Calculated properties

1. wurtzite GaN (P63mc), In on Ga's site next to Mn on Ga's site, charge +1, spin 3/2, about C1 symmetry, nucleus: Ga with 4 N at 1.92 to 1.95 Å, 3.26 Å from the atom with the most spin: HSE06 (remark: the isotropic part lacks core polarization) ⁶⁹Ga isotropic hyperfine coupling 26.1 MHz, b(⁶⁹Ga) (axial hf term, A∥ = a + 2b) 1.96 MHz